Relaxed structures from a DFT study of Si on Ga's site next to interstitial N in GaN (P63mc)

They can include metastable forms and reference structures, such as a clean host or a free molecule. Learned potentials proposed many of the starting structures, and made any amorphous part.

A periodic cell (Ga149N151Si, charge +2, net moment 2 μB), relaxed in DD-r2SCAN (18.4% exact exchange):
301
Lattice="15.8551 0 0 -7.9275 13.7309 0 0 0 15.4707" pbc="T T T"
Ga 0.016 1.822 0.026
Ga 3.178 1.828 0.004
Ga 9.506 1.827 0.004
Ga 12.687 1.824 0
Ga -1.579 4.577 0
Ga 1.6 4.58 0.016
Ga 4.76 4.578 0.001
Ga -3.172 7.331 0.004
Ga 0.01 7.329 0.013
Ga 3.174 7.324 0.001
Ga -1.584 10.07 0.001
Ga 1.587 10.068 0.004
Ga 4.757 10.066 0.001
Ga 7.928 10.065 0.001
Ga -6.337 12.811 0.004
Ga -3.169 12.814 -0.001
Ga 0 12.813 0.001
Ga 3.17 12.804 0.013
Ga 6.346 12.801 0.016
N 3.17 1.831 1.948
N 6.34 1.831 1.942
N 9.508 1.829 1.944
N 12.683 1.828 1.946
N -1.584 4.579 1.946
N 4.753 4.578 1.944
N 7.92 4.58 1.934
N 11.093 4.58 1.939
N -3.172 7.328 1.944
N 3.169 7.325 1.945
N 6.338 7.325 1.939
N 9.507 7.328 1.934
N -4.758 10.07 1.942
N -1.585 10.07 1.945
N 1.584 10.07 1.948
N 4.754 10.07 1.945
N 7.925 10.071 1.944
N -6.343 12.815 1.948
N -3.172 12.816 1.943
N 0 12.815 1.945
N 0.002 1.829 1.965
N 1.587 4.579 1.957
N 0.001 7.325 1.954
N 3.17 12.813 1.954
N 6.34 12.813 1.957
Ga 12.682 3.662 2.543
Ga 1.592 0.912 2.584
Ga 4.756 0.914 2.576
Ga 7.92 0.912 2.575
Ga 11.092 0.912 2.568
Ga 14.271 0.911 2.576
Ga 0.004 3.662 2.576
Ga 3.173 3.66 2.581
Ga 6.336 3.661 2.571
Ga 9.497 3.66 2.553
Ga -1.586 6.415 2.568
Ga 1.588 6.412 2.583
Ga 4.754 6.41 2.574
Ga 7.92 6.412 2.565
Ga 11.092 6.423 2.553
Ga -3.172 9.162 2.575
Ga -0.001 9.158 2.581
Ga 3.17 9.154 2.578
Ga 6.339 9.155 2.574
Ga 9.51 9.159 2.571
Ga -4.756 11.901 2.576
Ga -1.587 11.901 2.576
Ga 1.582 11.899 2.581
Ga 4.754 11.896 2.583
Ga 7.929 11.899 2.581
N 1.581 0.918 4.53
N 4.753 0.916 4.522
N 7.923 0.916 4.521
N 11.094 0.92 4.526
N 14.263 0.922 4.533
N -0.009 3.664 4.533
N 3.162 3.662 4.527
N 6.332 3.662 4.517
N 9.491 3.659 4.501
N 12.672 3.668 4.498
N -1.592 6.408 4.526
N 1.58 6.41 4.529
N 4.75 6.41 4.52
N 7.919 6.412 4.511
N 11.089 6.428 4.501
N -3.174 9.157 4.521
N -0.004 9.153 4.529
N 3.167 9.156 4.524
N 6.336 9.158 4.52
N 9.507 9.162 4.517
N -4.759 11.903 4.522
N -1.588 11.901 4.521
N 1.584 11.903 4.529
N 4.752 11.904 4.529
N 7.922 11.907 4.527
Ga 11.064 4.597 5.041
Ga 6.336 1.832 5.15
Ga 9.501 1.83 5.141
Ga 12.677 1.833 5.094
Ga -1.592 4.582 5.094
Ga 4.749 4.581 5.149
Ga 7.909 4.585 5.135
Ga -3.177 7.334 5.141
Ga 6.333 7.328 5.148
Ga 9.496 7.335 5.135
Ga -4.761 10.074 5.15
Ga 7.92 10.073 5.149
Ga 0.002 1.829 5.154
Ga 3.171 1.831 5.155
Ga 1.584 4.582 5.154
Ga -0.001 7.326 5.155
Ga 3.168 7.327 5.154
Ga -1.588 10.074 5.153
Ga 1.584 10.07 5.154
Ga 4.752 10.07 5.154
Ga -6.342 12.815 5.155
Ga -3.173 12.816 5.153
Ga -0.005 12.815 5.153
Ga 3.168 12.815 5.155
Ga 6.337 12.814 5.154
N 11.15 4.547 7.001
N -0.01 1.836 7.108
N 3.166 1.832 7.101
N 6.342 1.834 7.096
N 9.514 1.837 7.096
N 12.67 1.996 7.108
N -1.736 4.506 7.108
N 1.547 4.576 7.103
N 4.746 4.581 7.094
N 7.93 4.585 7.084
N -3.176 7.319 7.096
N -0.026 7.296 7.107
N 3.159 7.323 7.101
N 6.334 7.328 7.095
N 9.508 7.316 7.084
N -4.759 10.068 7.096
N -1.589 10.067 7.099
N 1.582 10.071 7.101
N 4.75 10.079 7.101
N 7.918 10.076 7.094
N -6.346 12.819 7.101
N -3.172 12.816 7.098
N 0 12.819 7.099
N 6.324 12.849 7.103
N 3.181 12.852 7.107
Si 12.604 3.708 7.429
Ga 1.591 0.912 7.737
Ga 4.755 0.914 7.731
Ga 7.918 0.913 7.732
Ga 11.087 0.941 7.74
Ga 14.276 0.935 7.741
Ga -0.014 3.646 7.741
Ga 3.163 3.661 7.727
Ga 6.331 3.663 7.721
Ga 9.488 3.655 7.703
Ga -1.614 6.405 7.74
Ga 1.58 6.408 7.738
Ga 4.749 6.411 7.73
Ga 7.914 6.415 7.725
Ga 11.092 6.432 7.703
Ga -3.174 9.163 7.732
Ga -0.007 9.152 7.728
Ga 3.167 9.156 7.733
Ga 6.335 9.159 7.73
Ga 9.506 9.162 7.721
Ga -4.757 11.901 7.731
Ga -1.587 11.901 7.732
Ga 1.584 11.906 7.728
Ga 4.753 11.904 7.738
Ga 7.924 11.907 7.727
N 12.31 3.877 9.18
N 9.454 3.66 9.65
N 11.07 6.459 9.65
N 1.598 0.908 9.681
N 4.765 0.909 9.675
N 7.94 0.916 9.676
N 11.116 0.918 9.687
N 14.316 0.854 9.681
N 0.076 3.652 9.681
N 3.197 3.652 9.67
N 6.328 3.655 9.665
N -1.579 6.391 9.687
N 1.588 6.407 9.684
N 4.754 6.408 9.675
N 7.92 6.412 9.671
N -3.166 9.143 9.676
N 0 9.158 9.672
N 3.169 9.155 9.677
N 6.34 9.156 9.675
N 9.512 9.169 9.665
N -4.747 11.895 9.675
N -1.582 11.898 9.676
N 1.582 11.898 9.672
N 4.758 11.898 9.684
N 7.949 11.883 9.67
N 13.133 3.402 10.006
Ga 0.031 1.813 10.335
Ga 3.187 1.823 10.315
Ga 6.344 1.826 10.31
Ga 9.51 1.829 10.324
Ga 1.66 4.58 10.322
Ga 4.762 4.579 10.312
Ga 7.87 4.585 10.309
Ga 10.858 4.715 10.334
Ga -3.171 7.326 10.324
Ga 3.177 7.329 10.316
Ga 6.331 7.329 10.311
Ga 0.023 7.353 10.318
Ga 9.477 7.368 10.309
Ga -4.752 10.07 10.31
Ga -1.585 10.072 10.314
Ga 1.586 10.069 10.312
Ga 4.754 10.061 10.316
Ga 7.928 10.063 10.312
Ga 6.376 12.749 10.322
Ga -6.328 12.805 10.315
Ga -3.166 12.812 10.312
Ga -0.003 12.813 10.314
Ga 3.156 12.781 10.318
Ga 12.734 1.525 10.468
Ga -1.296 4.686 10.468
N 7.935 4.575 12.248
N 11.115 4.567 12.217
N 9.519 7.317 12.248
N 0.006 1.827 12.273
N 3.178 1.829 12.257
N 6.347 1.83 12.252
N 9.523 1.827 12.259
N 12.695 1.78 12.339
N -1.536 4.592 12.339
N 1.601 4.574 12.263
N 4.765 4.577 12.254
N -3.164 7.316 12.259
N 0.005 7.324 12.259
N 3.174 7.323 12.258
N 6.344 7.322 12.253
N -4.754 10.065 12.252
N -1.582 10.066 12.256
N 1.588 10.068 12.254
N 4.758 10.067 12.258
N 7.931 10.062 12.254
N -6.338 12.81 12.257
N -3.167 12.813 12.255
N 0.004 12.814 12.256
N 3.172 12.81 12.259
N 6.352 12.803 12.263
Ga 1.603 0.905 12.9
Ga 4.763 0.911 12.892
Ga 7.924 0.91 12.893
Ga 11.077 0.89 12.937
Ga 14.31 0.883 12.947
Ga 0.048 3.643 12.947
Ga 12.705 3.649 12.883
Ga 3.189 3.657 12.901
Ga 6.344 3.658 12.893
Ga 9.509 3.652 12.897
Ga -1.574 6.439 12.937
Ga 1.594 6.409 12.901
Ga 4.759 6.407 12.893
Ga 7.926 6.408 12.888
Ga 11.105 6.416 12.897
Ga -3.169 9.16 12.893
Ga 0.005 9.16 12.897
Ga 3.173 9.153 12.895
Ga 6.344 9.151 12.893
Ga 9.517 9.154 12.893
Ga -4.75 11.896 12.892
Ga -1.584 11.899 12.893
Ga 1.583 11.893 12.897
Ga 4.76 11.891 12.901
Ga 7.94 11.886 12.901
N 1.591 0.912 14.842
N 4.759 0.914 14.835
N 7.928 0.914 14.834
N 3.176 3.66 14.841
N 6.344 3.66 14.833
N 9.517 3.661 14.831
N 12.687 3.659 14.826
N 1.586 6.406 14.842
N 4.757 6.407 14.835
N 7.928 6.407 14.828
N 11.101 6.404 14.831
N -3.17 9.154 14.834
N 0.002 9.153 14.839
N 3.171 9.154 14.837
N 6.343 9.154 14.835
N 9.515 9.153 14.833
N -4.754 11.898 14.835
N -1.583 11.899 14.835
N 1.587 11.898 14.839
N 4.758 11.9 14.842
N 7.931 11.897 14.841
N 11.094 0.908 14.861
N 14.283 0.907 14.87
N 0.014 3.653 14.87
N -1.582 6.415 14.861
Ga 6.342 1.829 15.469
Ga 7.924 4.579 15.462
Ga 11.1 4.576 15.465
Ga 6.34 7.324 15.467
Ga 9.509 7.325 15.462
Ga -4.755 10.07 15.469

A periodic cell (Ga149N151Si, charge +1, net moment 1 μB), relaxed in DD-r2SCAN (18.4% exact exchange):
301
Lattice="15.8551 0 0 -7.9275 13.7309 0 0 0 15.4707" pbc="T T T"
Ga 12.708 1.845 0.007
Ga -1.586 4.549 0.007
Ga 1.578 4.53 0.013
Ga 11.094 4.58 0.003
Ga 0.003 7.313 0.004
Ga 1.59 10.067 0
Ga 3.18 12.818 0.004
Ga 6.379 12.845 0.013
N 0.417 1.59 1.417
N 3.256 1.823 1.917
N 6.361 1.835 1.931
N 9.486 1.84 1.936
N 12.593 1.843 1.944
N -1.642 4.65 1.944
N 4.742 4.576 1.941
N 7.916 4.584 1.941
N 11.079 4.588 1.946
N -3.193 7.342 1.936
N -0.003 7.326 1.949
N 3.17 7.323 1.939
N 6.335 7.327 1.942
N 9.501 7.33 1.941
N -4.751 10.051 1.931
N -1.581 10.065 1.941
N 1.587 10.068 1.943
N 4.755 10.07 1.939
N 7.921 10.082 1.941
N -6.293 12.745 1.917
N -3.154 12.805 1.935
N 0.006 12.814 1.941
N 3.167 12.816 1.949
N 1.561 4.572 1.956
N 6.334 12.839 1.956
N -0.464 2.099 2.295
Ga 1.771 0.808 2.537
Ga 4.812 0.903 2.573
Ga 7.924 0.913 2.576
Ga 11.032 0.914 2.585
Ga 3.164 3.651 2.579
Ga 6.335 3.663 2.572
Ga 9.496 3.668 2.578
Ga 12.655 3.678 2.592
Ga 1.592 6.426 2.582
Ga 4.754 6.408 2.577
Ga 7.92 6.412 2.576
Ga 11.084 6.419 2.578
Ga -1.618 6.465 2.585
Ga -3.171 9.158 2.576
Ga 0.004 9.158 2.58
Ga 3.171 9.154 2.576
Ga 6.341 9.156 2.577
Ga 9.508 9.158 2.572
Ga -4.718 11.858 2.573
Ga -1.571 11.892 2.575
Ga 1.584 11.894 2.58
Ga 4.743 11.885 2.582
Ga 7.933 11.911 2.579
Ga 14.034 0.85 2.715
Ga -0.061 3.898 2.715
N 1.563 0.928 4.458
N 4.751 0.915 4.516
N 7.918 0.915 4.52
N 11.077 0.918 4.529
N 3.159 3.665 4.52
N 6.335 3.662 4.517
N 9.503 3.664 4.523
N 12.674 3.667 4.535
N -1.599 6.425 4.529
N 1.584 6.416 4.525
N 4.752 6.409 4.521
N 7.921 6.411 4.52
N 11.092 6.415 4.523
N -3.176 9.162 4.52
N -0.002 9.157 4.524
N 3.168 9.155 4.52
N 6.338 9.157 4.521
N 9.509 9.159 4.517
N -4.759 11.905 4.515
N -1.586 11.9 4.518
N 1.582 11.9 4.524
N 4.748 11.897 4.525
N 7.918 11.908 4.52
N 14.209 0.897 4.616
N -0.015 3.723 4.616
Ga -0.026 1.846 5.133
Ga 3.163 1.835 5.142
Ga -6.35 12.82 5.142
Ga 6.337 1.834 5.156
Ga 9.494 1.835 5.164
Ga 12.637 1.847 5.206
Ga -1.624 4.61 5.206
Ga 1.599 4.601 5.194
Ga 4.754 4.579 5.153
Ga 7.919 4.581 5.155
Ga 11.081 4.587 5.161
Ga -3.185 7.337 5.164
Ga -0.005 7.33 5.163
Ga 3.171 7.33 5.16
Ga 6.338 7.325 5.156
Ga 9.505 7.328 5.155
Ga -4.762 10.072 5.156
Ga -1.587 10.071 5.157
Ga 1.584 10.07 5.159
Ga 4.751 10.066 5.16
Ga 7.924 10.07 5.153
Ga -3.17 12.814 5.151
Ga -0.003 12.816 5.157
Ga 3.163 12.816 5.163
Ga 6.328 12.791 5.194
N -0.005 1.833 7.086
N 3.165 1.831 7.085
N 6.339 1.833 7.097
N 9.505 1.833 7.107
N 12.665 1.841 7.134
N -1.604 4.588 7.134
N 1.591 4.586 7.124
N 4.754 4.579 7.096
N 7.922 4.58 7.099
N 11.089 4.582 7.106
N -3.177 7.328 7.107
N -0.003 7.324 7.107
N 3.169 7.326 7.104
N 6.338 7.325 7.1
N 9.508 7.326 7.099
N -4.76 10.07 7.097
N -1.587 10.069 7.101
N 1.585 10.07 7.103
N 4.753 10.069 7.104
N 7.925 10.07 7.096
N -6.346 12.82 7.085
N -3.171 12.815 7.093
N -0.001 12.817 7.101
N 3.169 12.817 7.107
N 6.336 12.806 7.124
Ga 1.581 0.918 7.72
Ga 4.755 0.914 7.721
Ga 7.922 0.915 7.736
Ga 14.262 0.916 7.726
Ga -0.005 3.668 7.726
Ga 3.175 3.663 7.733
Ga 6.339 3.664 7.732
Ga 9.505 3.665 7.738
Ga 1.585 6.418 7.747
Ga 4.754 6.409 7.735
Ga 7.923 6.41 7.734
Ga 11.091 6.413 7.738
Ga -3.174 9.159 7.736
Ga -0.001 9.157 7.737
Ga 3.169 9.155 7.74
Ga 6.339 9.155 7.735
Ga 9.51 9.155 7.732
Ga -4.756 11.901 7.721
Ga -1.585 11.9 7.731
Ga 1.582 11.899 7.737
Ga 4.748 11.895 7.747
Ga 7.928 11.896 7.733
Ga 11.084 0.913 7.75
Ga 12.667 3.671 7.758
Ga -1.592 6.421 7.75
N 1.591 0.912 9.665
N 4.763 0.913 9.664
N 7.929 0.914 9.68
N 11.095 0.913 9.692
N 14.265 0.914 9.673
N -0.001 3.665 9.673
N 3.174 3.663 9.675
N 6.342 3.662 9.677
N 9.511 3.662 9.683
N 12.679 3.664 9.698
N -1.586 6.412 9.692
N 1.586 6.41 9.689
N 4.755 6.408 9.68
N 7.926 6.408 9.679
N 11.097 6.409 9.683
N -3.17 9.153 9.68
N 0.002 9.153 9.681
N 3.172 9.153 9.685
N 6.341 9.154 9.68
N 9.512 9.154 9.677
N -4.751 11.896 9.664
N -1.582 11.898 9.675
N 1.587 11.899 9.681
N 4.754 11.898 9.689
N 7.927 11.896 9.675
Ga 0 1.83 10.272
Ga 3.184 1.832 10.285
Ga 6.345 1.831 10.306
Ga 9.51 1.832 10.317
Ga 12.681 1.83 10.31
Ga -1.587 4.58 10.31
Ga 1.588 4.577 10.303
Ga 4.759 4.579 10.31
Ga 7.926 4.578 10.312
Ga 11.092 4.581 10.32
Ga -3.174 7.324 10.317
Ga 0.001 7.326 10.319
Ga 3.172 7.324 10.319
Ga 6.341 7.323 10.312
Ga 9.511 7.324 10.312
Ga -4.755 10.066 10.306
Ga -1.584 10.068 10.311
Ga 1.586 10.069 10.315
Ga 4.757 10.068 10.319
Ga 7.927 10.066 10.31
Ga -6.337 12.803 10.285
Ga -3.167 12.813 10.299
Ga 0.002 12.814 10.311
Ga 3.169 12.812 10.319
Ga 6.343 12.813 10.303
N 0.011 1.824 12.216
N 3.193 1.833 12.229
N -6.333 12.795 12.229
N -3.163 12.811 12.244
N 6.35 1.83 12.252
N 9.52 1.83 12.262
N 12.692 1.829 12.263
N -1.58 4.57 12.263
N 1.585 4.569 12.257
N 4.758 4.576 12.256
N 7.928 4.577 12.258
N 11.1 4.576 12.265
N -3.167 7.317 12.262
N 0.004 7.319 12.264
N 3.17 7.319 12.266
N 6.342 7.323 12.258
N 9.513 7.322 12.258
N -4.752 10.062 12.252
N -1.58 10.065 12.255
N 1.589 10.067 12.26
N 4.759 10.072 12.266
N 7.929 10.068 12.256
N 0.006 12.813 12.255
N 3.177 12.814 12.264
N 6.348 12.819 12.257
Ga 1.614 0.899 12.779
Ga 14.282 0.919 12.844
Ga 0.003 3.648 12.844
Ga 4.771 0.908 12.873
Ga 7.934 0.912 12.886
Ga 11.103 0.912 12.89
Ga 3.177 3.659 12.879
Ga 6.344 3.66 12.887
Ga 9.512 3.662 12.892
Ga 12.683 3.662 12.89
Ga -1.581 6.405 12.89
Ga 1.586 6.401 12.895
Ga 4.759 6.406 12.891
Ga 7.927 6.408 12.89
Ga 11.098 6.408 12.892
Ga -3.165 9.15 12.886
Ga 0.004 9.151 12.892
Ga 3.173 9.153 12.893
Ga 6.344 9.152 12.891
Ga 9.515 9.152 12.887
Ga -4.743 11.891 12.873
Ga -1.578 11.895 12.884
Ga 1.59 11.897 12.892
Ga 4.762 11.903 12.895
Ga 7.933 11.896 12.879
N 1.55 0.936 14.718
N 4.755 0.907 14.818
N 7.939 0.911 14.83
N 11.136 0.918 14.837
N 14.417 0.995 14.831
N 0.005 3.493 14.831
N 3.167 3.653 14.83
N 6.34 3.658 14.832
N 9.515 3.661 14.837
N 12.689 3.658 14.84
N -1.569 6.374 14.837
N 1.573 6.364 14.845
N 4.755 6.403 14.835
N 7.926 6.408 14.835
N 11.1 6.406 14.837
N -3.162 9.146 14.83
N 0.007 9.143 14.837
N 3.176 9.151 14.839
N 6.345 9.157 14.835
N 9.514 9.157 14.832
N -4.75 11.905 14.818
N -1.576 11.894 14.83
N 1.599 11.899 14.837
N 4.788 11.932 14.845
N 7.932 11.907 14.83
Si 0.104 1.77 15.247
Ga 3.184 1.832 15.445
Ga -6.337 12.803 15.445
Ga 6.349 1.827 15.459
Ga 9.523 1.831 15.464
Ga 4.757 4.575 15.468
Ga 7.925 4.577 15.468
Ga -3.166 7.314 15.464
Ga 3.167 7.312 15.466
Ga 6.34 7.324 15.469
Ga 9.511 7.324 15.468
Ga -4.75 10.064 15.459
Ga -1.579 10.063 15.467
Ga 4.764 10.078 15.466
Ga 7.929 10.069 15.468
Ga -3.159 12.808 15.461
Ga 0.008 12.812 15.467

A periodic cell (Ga149N151Si), relaxed in DD-r2SCAN (18.4% exact exchange):
301
Lattice="15.8551 0 0 -7.9275 13.7309 0 0 0 15.4707" pbc="T T T"
Ga 12.71 1.845 0.01
Ga -1.585 4.547 0.01
Ga 1.57 4.522 0.019
Ga 4.751 4.572 -0.001
Ga 7.924 4.576 -0.001
Ga 11.096 4.578 0.005
Ga 0.002 7.31 0.004
Ga 6.339 7.325 -0.001
Ga 9.511 7.326 -0.001
Ga 1.59 10.066 0.001
Ga 7.929 10.076 -0.001
Ga 3.183 12.82 0.004
Ga 6.382 12.856 0.019
N 0.473 1.558 1.398
N 3.28 1.824 1.922
N 6.369 1.834 1.932
N 9.487 1.838 1.936
N 12.585 1.839 1.937
N 4.743 4.577 1.942
N 7.917 4.583 1.942
N 11.082 4.586 1.946
N -1.642 4.658 1.937
N -3.191 7.342 1.936
N -0.002 7.327 1.948
N 3.167 7.322 1.94
N 6.335 7.327 1.942
N 9.502 7.329 1.942
N -4.746 10.044 1.932
N -1.579 10.063 1.941
N 1.588 10.067 1.943
N 4.755 10.072 1.94
N 7.92 10.081 1.942
N -6.282 12.724 1.922
N -3.148 12.802 1.937
N 0.008 12.812 1.941
N 3.166 12.815 1.948
N 1.558 4.57 1.956
N 6.334 12.842 1.956
Ga 1.746 0.822 2.521
N -0.355 2.036 2.463
Ga 4.815 0.903 2.577
Ga 7.928 0.912 2.576
Ga 11.042 0.915 2.584
Ga 3.157 3.644 2.576
Ga 6.334 3.662 2.571
Ga 9.501 3.666 2.576
Ga 12.673 3.668 2.583
Ga 1.587 6.412 2.581
Ga 4.752 6.406 2.576
Ga 7.92 6.412 2.575
Ga 11.088 6.416 2.576
Ga -1.614 6.456 2.584
Ga -3.169 9.154 2.576
Ga 0.006 9.155 2.58
Ga 3.172 9.153 2.576
Ga 6.341 9.158 2.576
Ga 9.509 9.16 2.571
Ga -4.717 11.856 2.577
Ga -1.57 11.891 2.575
Ga 1.588 11.894 2.58
Ga 4.753 11.896 2.581
Ga 7.935 11.921 2.576
Ga 14.088 0.895 2.695
Ga -0.073 3.829 2.695
N 1.606 0.903 4.464
N 4.765 0.912 4.52
N 7.919 0.914 4.521
N 11.068 0.917 4.53
N 3.16 3.665 4.52
N 6.336 3.662 4.517
N 9.502 3.664 4.522
N 12.673 3.668 4.531
N -1.603 6.433 4.53
N 1.587 6.423 4.525
N 4.753 6.41 4.521
N 7.921 6.411 4.521
N 11.09 6.416 4.522
N -3.174 9.162 4.521
N 0 9.157 4.524
N 3.169 9.155 4.52
N 6.338 9.156 4.521
N 9.509 9.159 4.517
N -4.749 11.894 4.52
N -1.581 11.897 4.52
N 1.583 11.898 4.524
N 4.744 11.89 4.525
N 7.919 11.907 4.52
N 14.173 0.883 4.626
N -0.02 3.761 4.626
Ga -0.024 1.845 4.997
Ga 3.168 1.828 5.139
Ga 4.751 4.577 5.15
Ga 7.925 10.074 5.15
Ga -6.342 12.819 5.139
Ga 6.34 1.833 5.156
Ga 9.494 1.835 5.163
Ga 12.634 1.845 5.202
Ga -1.623 4.613 5.202
Ga 1.594 4.602 5.188
Ga 7.918 4.581 5.154
Ga 11.085 4.585 5.156
Ga -3.184 7.337 5.163
Ga -0.004 7.327 5.16
Ga 3.171 7.329 5.158
Ga 6.337 7.326 5.155
Ga 9.505 7.329 5.154
Ga -4.76 10.07 5.156
Ga -1.586 10.07 5.157
Ga 1.585 10.069 5.158
Ga 4.751 10.066 5.158
Ga -3.167 12.813 5.151
Ga -0.001 12.815 5.157
Ga 3.165 12.817 5.16
Ga 6.324 12.796 5.188
N -0.003 1.832 7.033
N 3.171 1.832 7.085
N 6.341 1.834 7.099
N 9.504 1.834 7.107
N 12.659 1.845 7.135
N -1.61 4.592 7.135
N 1.595 4.589 7.123
N 4.757 4.58 7.096
N 7.922 4.58 7.099
N 11.086 4.584 7.103
N -3.179 7.329 7.107
N -0.003 7.324 7.106
N 3.169 7.327 7.104
N 6.338 7.325 7.101
N 9.507 7.326 7.099
N -4.76 10.068 7.099
N -1.587 10.069 7.102
N 1.585 10.069 7.104
N 4.753 10.068 7.104
N 7.925 10.067 7.096
N -6.343 12.814 7.085
N -3.168 12.814 7.094
N 0 12.816 7.102
N 3.168 12.817 7.106
N 6.336 12.801 7.123
Ga 1.569 0.925 7.691
Ga 4.754 0.914 7.719
Ga 7.922 0.915 7.736
Ga 11.085 0.914 7.748
Ga 14.274 0.924 7.693
Ga -0.006 3.653 7.693
Ga 3.174 3.662 7.727
Ga 6.339 3.664 7.731
Ga 9.505 3.665 7.736
Ga -1.591 6.419 7.748
Ga 1.585 6.414 7.744
Ga 4.754 6.409 7.734
Ga 7.923 6.41 7.733
Ga 11.091 6.413 7.736
Ga -3.174 9.158 7.736
Ga -0.001 9.155 7.736
Ga 3.17 9.154 7.739
Ga 6.34 9.156 7.734
Ga 9.509 9.155 7.731
Ga -4.757 11.902 7.719
Ga -1.585 11.899 7.731
Ga 1.584 11.9 7.736
Ga 4.75 11.897 7.744
Ga 7.928 11.897 7.727
Ga 12.666 3.672 7.754
N 1.589 0.913 9.648
N 4.764 0.912 9.663
N 7.928 0.914 9.681
N 11.093 0.913 9.69
N 14.266 0.915 9.653
N -0.002 3.664 9.653
N 3.174 3.664 9.671
N 6.341 3.662 9.677
N 9.51 3.663 9.682
N 12.676 3.666 9.695
N -1.586 6.413 9.69
N 1.585 6.411 9.687
N 4.755 6.408 9.68
N 7.925 6.409 9.679
N 11.096 6.409 9.682
N -3.17 9.153 9.681
N 0.002 9.154 9.681
N 3.172 9.153 9.685
N 6.341 9.154 9.68
N 9.512 9.154 9.677
N -4.75 11.895 9.663
N -1.582 11.897 9.676
N 1.586 11.898 9.681
N 4.753 11.898 9.687
N 7.926 11.895 9.671
Ga -0.001 1.831 10.259
Ga 3.179 1.831 10.276
Ga 6.343 1.83 10.306
Ga 9.511 1.832 10.316
Ga 12.685 1.829 10.3
Ga -1.584 4.577 10.3
Ga 1.583 4.573 10.295
Ga 4.757 4.577 10.31
Ga 7.925 4.578 10.313
Ga 11.092 4.58 10.319
Ga -3.174 7.324 10.316
Ga 0.001 7.325 10.318
Ga 3.171 7.323 10.318
Ga 6.34 7.324 10.312
Ga 9.51 7.324 10.313
Ga -4.756 10.068 10.306
Ga -1.584 10.068 10.311
Ga 1.586 10.069 10.315
Ga 4.757 10.069 10.318
Ga 7.927 10.069 10.31
Ga -6.338 12.808 10.276
Ga -3.168 12.813 10.299
Ga 0.001 12.814 10.311
Ga 3.17 12.813 10.318
Ga 6.343 12.819 10.295
N 0.009 1.826 12.201
N 3.192 1.833 12.219
N -6.334 12.796 12.219
N -3.164 12.811 12.244
N 6.349 1.83 12.252
N 9.519 1.831 12.261
N 12.691 1.83 12.254
N -1.581 4.571 12.254
N 1.582 4.568 12.25
N 4.756 4.576 12.256
N 7.927 4.577 12.258
N 11.098 4.577 12.263
N -3.169 7.318 12.261
N 0.004 7.319 12.262
N 3.169 7.319 12.265
N 6.341 7.324 12.258
N 9.512 7.323 12.258
N -4.753 10.064 12.252
N -1.58 10.065 12.256
N 1.588 10.067 12.26
N 4.759 10.073 12.265
N 7.928 10.07 12.256
N 0.006 12.813 12.256
N 3.176 12.814 12.262
N 6.348 12.822 12.25
Ga 1.609 0.902 12.776
Ga 14.284 0.923 12.845
Ga 0 3.645 12.845
Ga 4.765 0.91 12.875
Ga 7.933 0.913 12.887
Ga 11.105 0.914 12.888
Ga 3.172 3.656 12.879
Ga 6.342 3.66 12.889
Ga 9.512 3.662 12.893
Ga 12.684 3.661 12.886
Ga -1.582 6.402 12.888
Ga 1.584 6.397 12.895
Ga 4.757 6.405 12.892
Ga 7.926 6.408 12.892
Ga 11.097 6.408 12.893
Ga -3.166 9.15 12.887
Ga 0.004 9.15 12.893
Ga 3.173 9.152 12.894
Ga 6.344 9.154 12.892
Ga 9.514 9.155 12.889
Ga -4.748 11.895 12.875
Ga -1.58 11.896 12.886
Ga 1.59 11.898 12.893
Ga 4.765 11.906 12.895
Ga 7.933 11.902 12.879
N 1.549 0.936 14.698
N 4.752 0.909 14.818
N 7.937 0.912 14.83
N 11.133 0.919 14.832
N 14.408 0.999 14.821
N -0.003 3.5 14.821
N 3.163 3.652 14.827
N 6.338 3.658 14.833
N 9.514 3.661 14.837
N 12.686 3.66 14.833
N -1.571 6.376 14.832
N 1.573 6.362 14.843
N 4.754 6.403 14.836
N 7.925 6.409 14.835
N 11.099 6.407 14.837
N -3.163 9.147 14.83
N 0.007 9.143 14.837
N 3.176 9.151 14.839
N 6.345 9.158 14.836
N 9.514 9.158 14.833
N -4.753 11.907 14.818
N -1.576 11.895 14.83
N 1.598 11.899 14.837
N 4.789 11.934 14.843
N 7.932 11.911 14.827
Si 0.098 1.774 15.278
Ga 3.167 1.828 15.456
Ga 6.345 1.826 15.462
Ga 9.524 1.83 15.466
Ga -3.165 7.313 15.466
Ga 3.164 7.309 15.468
Ga -4.751 10.069 15.462
Ga -1.579 10.063 15.468
Ga 4.765 10.082 15.468
Ga -6.342 12.82 15.456
Ga -3.163 12.811 15.463
Ga 0.008 12.813 15.468
